Simulation summary

Calculations on BaAlSiH (P3m1) (biaxial ε_∥ = -1.6%, (0001) plane) with PBEsol (remark: without LO-TO splitting) yield a highest Γ-point phonon frequency of 1240 cm-1.